Computed values

r2SCAN shifted to the HSE06 gap predicts that TaFeRuAl [F-43m] has a direct absorption coefficient at 589 nm of 32 per μm and a theoretical maximum power conversion efficiency of a 0.5 μm thick solar cell from direct absorption of 27.7 %.

r²SCAN gives Sn₃Pd₄Sr₂Si [P4̄m2, No. 115] a resistivity–mean free path product along the worst axis of 37.5 ×10⁻¹⁶ Ω m².